First-principles data

Compound  Symmetry  System  Functional  Remark  Work function Φ [eV]
CaZnIn4  Cmcm  (110) surface, 8.6 Å film  LDA  -  3.55
VBaN3  Cmcm, orthorhombic  (100) slab, 4.2 Å thick film  GGA-PBEsol  doubtful: the cells may differ in a second way, such as a distortion that only some of them made, so their differences needn't come from the stated change  2.86
GaO  P41212, tetragonal  (001) slab, 9.0 Å thick film  r²SCAN+SOC  -  5.36
SrCu3  R-3m  (11-20) surface, 8.3 Å film  GGA-PBEsol  -  3.53